Calculated properties

Crystal & Case & Functional & Remark & Result \\
\hline
bare RuAl(110) & Si atom (in C5H16NSi2; bonded to N and 3 C) of reacted SiMe3(NHSiMe3) (split into C5H16NSi2 (on Ru) and CH3 (on Ru)), coverage 1.00 per nm² & RPBE ΔSCF on r²SCAN+rVV10 geometries & not checked against measurements; other products may be lower & core-level Si 2p3/2 binding-energy shift (relative to Si bonded to N and 3 C in gaseous SiMe3(NHSiMe3), after adding the adsorbate-free surface's work function) -0.43 eV \\
pristine C54 TiSi2(001) & Si atom (bonded to 2 H and 2 I) of intact adsorbed SiH2I2, θ = 0.64 nm⁻² & r²SCAN ΔSCF on r²SCAN+rVV10 geometries & not checked against measurements; the thin slab distorts; the surface is metastable, as it has a lower form; at best metastable, as a reacted form is lower & core-level Si 2p3/2 binding-energy shift (relative to Si bonded to 2 H and 2 I in gaseous SiH2I2, after adding the adsorbate-free surface's work function) -3.14 eV; initial-state part of the Si 2p3/2 shift (relative to Si bonded to 2 H and 2 I in gaseous SiH2I2, after adding the adsorbate-free surface's work function) 0.27 eV; final-state (screening) part of the Si 2p3/2 shift (relative to Si bonded to 2 H and 2 I in gaseous SiH2I2, after adding the adsorbate-free surface's work function) -3.41 eV \\
hydroxylated (-111) surface of monoclinic HfO2 with 2.3 terminal and 2.3 bridging OH groups per nm² & Si atom (bonded to 3 H and Si) of intact adsorbed Si2H6, θ = 0.76 nm⁻² & r²SCAN ΔSCF on r²SCAN+rVV10 geometries & not checked against measurements & core-level Si 2p3/2 binding-energy shift (relative to Si bonded to 3 H and Si in gaseous Si2H6) -1.86 eV; initial-state part of the Si 2p3/2 shift (relative to Si bonded to 3 H and Si in gaseous Si2H6) -0.51 eV; final-state (screening) part of the Si 2p3/2 shift (relative to Si bonded to 3 H and Si in gaseous Si2H6) -1.35 eV \\
amorphous Al2O3 with 7.2 OH per nm² & Si atom (in Cl2Si; bonded to 2 Cl, and to O and Al of the surface) of reacted SiCl2 (turned into Cl2HOSi (with OH from the slab, on Al)), coverage 0.90 per nm² & PBEsol ΔSCF on r²SCAN+rVV10 geometries & not checked against measurements; one small patch, and a learned potential made the glass; the surface is metastable, as it has a lower form; other products may be lower & core-level Si 2p3/2 binding-energy shift (relative to Si bonded to 2 Cl in gaseous SiCl2) -2.68 eV \\